Crystal	Space group	Method	Distance from rhenium to the furthest atom in its first coordination sphere [Å]
Re₃B	Cmcm	DFT-r2SCAN	2.243